First-principles data

[LAK with a full core hole on r2SCAN geometries] amorphous InGaZnO4 (cooled at 3 K/ps), O atom (neighbours In at 2.06 Å (which has 6 O), In at 2.07 Å (5 O), In at 2.09 Å (5 O)), defect-free, quenched sample 2, 1 eV broadening, energy scale calibrated to ZnO's measured peak (remark: not checked against measurements; a learned potential made the glass): O K-edge absorption cross section at the 1st of 5 peaks = 0.69 Mb, O K-edge XANES peak height (absolute cross section, 2nd of 5 peaks) = 0.84 Mb, σ_peak (O K-edge XAS, peak 3 of 5) = 0.88 Mb, oxygen K-edge X-ray absorption cross section at peak 4 of 5 = 0.45 Mb, oxygen K-edge X-ray absorption cross section at peak 5 of 5 = 0.37 Mb